Computed values

r2SCAN+rVV10 run on monoclinic GdPuBr6 (No. 5) finished: occupation n_4p per Br atom = 5.3, occupied Br 4p band center relative to the valence band maximum = -2.77 eV
r²SCAN run on orthorhombic Sc4GaO (No. 63) finished: occupation n_3d per Sc atom = 1.9, occupied Sc 3d band center relative to the Fermi level = -1.59 eV, occupation n_4s per Ga atom = 1.2, occupied Ga 4s band center relative to the Fermi level = -6.65 eV, occupation n_4p per Ga atom = 2.8, occupied Ga 4p band center relative to the Fermi level = -2.23 eV
r2SCAN+rVV10 run on trigonal Tl2GeAs2S6 (No. 147) finished: occupation n_4s per As atom = 1.7, occupied As 4s band center relative to the valence band maximum = -10.67 eV, occupation n_4p per As atom = 2.8, occupation n_3p per S atom = 4.5, occupied S 3p band center relative to the valence band maximum = -2.52 eV
r2SCAN+rVV10 run on triclinic C8H17NO8 (No. 2) finished: occupation n_2p per N atom = 3.6, occupied N 2p band center relative to the valence band maximum = -6.71 eV
r2SCAN+rVV10 run on BaFeC (P4/nmm) finished: occupation n_5p per Ba atom = 6.0, occupied Ba 5p band center relative to the Fermi level = -14.28 eV, occupation n_3d per Fe atom = 6.8, occupied Fe 3d band center relative to the Fermi level = -2.68 eV, occupation n_2p per C atom = 3.6, occupied C 2p band center relative to the Fermi level = -4.12 eV
r²SCAN run on orthorhombic Ce2YN3 (No. 71) finished: occupation n_2p per N atom = 4.0, occupied N 2p band center relative to the Fermi level = -2.98 eV
r²SCAN run on monoclinic KCr(SeO4)2 (No. 12) finished: occupation n_2p per O atom = 4.9, occupied O 2p band center relative to the valence band maximum = -3.43 eV
r²SCAN run on Sc2Pd3Cu3 (Pmmm) finished: occupation n_3d per Sc atom = 1.8, occupied Sc 3d band center relative to the Fermi level = -3.44 eV, occupation n_4d per Pd atom = 9.3, occupied Pd 4d band center relative to the Fermi level = -4.02 eV, occupation n_3d per Cu atom = 9.7, occupied Cu 3d band center relative to the Fermi level = -3.47 eV
r²SCAN run on K2CaCeO4 (P2/m) finished: occupation n_3p per K atom = 6.0, occupied K 3p band center relative to the valence band maximum = -12.43 eV, occupation n_5d per Ce atom = 1.5, occupied Ce 5d band center relative to the valence band maximum = -1.95 eV, occupation n_4f per Ce atom = 0.9, occupied Ce 4f band center relative to the valence band maximum = -0.77 eV
r²SCAN run on trigonal Ca6N3H2I (No. 164) finished: occupation n_2p per N atom = 4.9, occupied N 2p band center relative to the valence band maximum = -0.56 eV, occupation n_1s per H atom = 1.6, occupied H 1s band center relative to the valence band maximum = -3.19 eV, occupation n_5p per I atom = 5.7, occupied I 5p band center relative to the valence band maximum = -3.03 eV
r2SCAN+U run on Fe(SeO3)2 (P21/c) finished: occupation n_3d per Fe atom = 5.6, occupied Fe 3d band center relative to the valence band maximum = -6.04 eV, occupation n_4p per Se atom = 2.0, occupied Se 4p band center relative to the valence band maximum = -5.01 eV, occupation n_2p per O atom = 4.9, occupied O 2p band center relative to the valence band maximum = -3.05 eV
r²SCAN run on orthorhombic CsYHgF6 (No. 74) finished: occupation n_5p per Cs atom = 6.0, occupied Cs 5p band center relative to the valence band maximum = -6.21 eV, occupation n_4d per Y atom = 1.0, occupied Y 4d band center relative to the valence band maximum = -3.21 eV, occupation n_5d per Hg atom = 9.9, occupied Hg 5d band center relative to the valence band maximum = -3.78 eV
r²SCAN run on monoclinic Sc3RhGa3 (No. 12) finished: occupation n_4p per Ga atom = 2.6, occupied Ga 4p band center relative to the Fermi level = -2.35 eV
r²SCAN run on Co3Cu2Al8 (Cmmm) finished: occupation n_3d per Co atom = 8.1, occupied Co 3d band center relative to the Fermi level = -1.71 eV, occupation n_3d per Cu atom = 9.7, occupied Cu 3d band center relative to the Fermi level = -4.27 eV, occupation n_3p per Al atom = 2.2, occupied Al 3p band center relative to the Fermi level = -3.71 eV
r2SCAN+rVV10 run on rhombohedral Tl3Ce3NpS8 (No. 166) finished: occupation n_6d per Np atom = 2.2, occupation n_5f per Np atom = 3.9, occupied Np 5f band center relative to the valence band maximum = -1.81 eV, occupation n_3p per S atom = 4.6, occupied S 3p band center relative to the valence band maximum = -3.14 eV
r²SCAN run on orthorhombic Li2MnS2 (No. 72) finished: occupation n_3d per Mn atom = 5.4, occupied Mn 3d band center relative to the valence band maximum = -2.43 eV, occupation n_3p per S atom = 5.2, occupied S 3p band center relative to the valence band maximum = -2.65 eV
r²SCAN run on monoclinic MgZr2F10 (No. 15) finished: occupation n_4d per Zr atom = 1.4, occupied Zr 4d band center relative to the valence band maximum = -2.87 eV, occupation n_2p per F atom = 5.6, occupied F 2p band center relative to the valence band maximum = -1.65 eV
r2SCAN+U run on monoclinic K3CdPu2O9 (No. 8) finished: occupation n_3p per K atom = 6.0, occupied K 3p band center relative to the valence band maximum = -12.20 eV, occupation n_4d per Cd atom = 9.9, occupied Cd 4d band center relative to the valence band maximum = -6.97 eV, occupation n_6d per Pu atom = 1.6, occupied Pu 6d band center relative to the valence band maximum = -3.63 eV
r²SCAN run on rhombohedral Y2V2Co15 (No. 166) finished: occupation n_4d per Y atom = 2.4, occupied Y 4d band center relative to the Fermi level = -2.71 eV, occupation n_3d per V atom = 4.0, occupied V 3d band center relative to the Fermi level = -2.04 eV, occupation n_3d per Co atom = 7.8, occupied Co 3d band center relative to the Fermi level = -2.80 eV
r2SCAN+rVV10 run on tetragonal NaTl2PS4 (No. 121) finished: occupation n_6s per Tl atom = 1.8, occupied Tl 6s band center relative to the valence band maximum = -4.04 eV, occupation n_6p per Tl atom = 1.0, occupation n_3p per P atom = 2.8, occupation n_3p per S atom = 4.6, occupied S 3p band center relative to the valence band maximum = -2.22 eV
r²SCAN run on RbAlAs2O7 (P-1) finished: occupation n_4p per Rb atom = 6.0, occupied Rb 4p band center relative to the valence band maximum = -8.26 eV, occupation n_3p per Al atom = 0.7, occupied Al 3p band center relative to the valence band maximum = -4.66 eV, occupation n_4s per As atom = 0.5, occupied As 4s band center relative to the valence band maximum = -8.79 eV
r²SCAN run on tetragonal TiV2PdN (No. 123) finished: occupation n_2p per N atom = 4.2, occupied N 2p band center relative to the Fermi level = -5.74 eV
r²SCAN run on monoclinic MgV2Pd8 (No. 12) finished: occupation n_3d per V atom = 3.7, occupied V 3d band center relative to the Fermi level = -1.91 eV, occupation n_4d per Pd atom = 9.3, occupied Pd 4d band center relative to the Fermi level = -3.02 eV
r2SCAN+rVV10 run on tetragonal SrAgSb2 (No. 129) finished: occupation n_4d per Ag atom = 9.8, occupied Ag 4d band center relative to the Fermi level = -4.75 eV, occupation n_5s per Sb atom = 1.8, occupied Sb 5s band center relative to the Fermi level = -8.95 eV, occupation n_5p per Sb atom = 3.9, occupied Sb 5p band center relative to the Fermi level = -2.13 eV
r2SCAN+rVV10 run on KCdAs (P4/nmm) finished: occupation n_3p per K atom = 6.0, occupied K 3p band center relative to the valence band maximum = -14.74 eV, occupation n_4d per Cd atom = 10, occupied Cd 4d band center relative to the valence band maximum = -8.79 eV, occupation n_4s per As atom = 1.8, occupied As 4s band center relative to the valence band maximum = -10.25 eV
r²SCAN run on Sr4CaMn2O6S2 (P-4m2) finished: occupation n_3d per Mn atom = 5.0, occupied Mn 3d band center relative to the Fermi level = -3.46 eV, occupation n_2p per O atom = 5.2, occupied O 2p band center relative to the Fermi level = -3.58 eV, occupation n_3p per S atom = 5.4, occupied S 3p band center relative to the Fermi level = -2.65 eV
r²SCAN run on cubic Laves phase ZrMo2 finished: occupation n_4d per Zr atom = 2.9, occupied Zr 4d band center relative to the Fermi level = -1.68 eV, occupation n_4d per Mo atom = 5.2, occupied Mo 4d band center relative to the Fermi level = -2.25 eV
r2SCAN+rVV10 run on orthorhombic Ba2TiAs3 (No. 63) finished: occupation n_5p per Ba atom = 6.0, occupied Ba 5p band center relative to the Fermi level = -13.85 eV, occupation n_3d per Ti atom = 2.8, occupied Ti 3d band center relative to the Fermi level = -2.15 eV, occupation n_4s per As atom = 1.7, occupied As 4s band center relative to the Fermi level = -10.36 eV
r²SCAN run on monoclinic Ru4RhPt (No. 12) finished: occupation n_4d per Ru atom = 7.1, occupied Ru 4d band center relative to the Fermi level = -3.07 eV, occupation n_4d per Rh atom = 8.1, occupied Rh 4d band center relative to the Fermi level = -3.12 eV, occupation n_5d per Pt atom = 8.8, occupied Pt 5d band center relative to the Fermi level = -4.28 eV
r²SCAN run on hexagonal CaAuIn (No. 189) finished: occupation n_5d per Au atom = 9.7, occupied Au 5d band center relative to the Fermi level = -4.95 eV, occupation n_5s per In atom = 1.5, occupied In 5s band center relative to the Fermi level = -5.48 eV, occupation n_5p per In atom = 2.6, occupied In 5p band center relative to the Fermi level = -2.55 eV
r²SCAN run on Sc3Ni2Ge4 (C2/m) finished: occupation n_3d per Sc atom = 1.9, occupied Sc 3d band center relative to the Fermi level = -2.17 eV, occupation n_3d per Ni atom = 8.9, occupied Ni 3d band center relative to the Fermi level = -2.23 eV, occupation n_4s per Ge atom = 1.4, occupied Ge 4s band center relative to the Fermi level = -9.17 eV
r²SCAN run on hexagonal Ba2Ag6Ga3 (No. 189) finished: occupation n_5p per Ba atom = 6.0, occupied Ba 5p band center relative to the Fermi level = -13.67 eV, occupation n_4d per Ag atom = 9.8, occupied Ag 4d band center relative to the Fermi level = -4.91 eV, occupation n_4s per Ga atom = 1.6, occupied Ga 4s band center relative to the Fermi level = -6.16 eV